Simulation summary

Q: What does r2SCAN give for Br<sub>5</sub>Cl<sub>3</sub>TaTl in P-1?
A: The electronic permittivity is 4.69.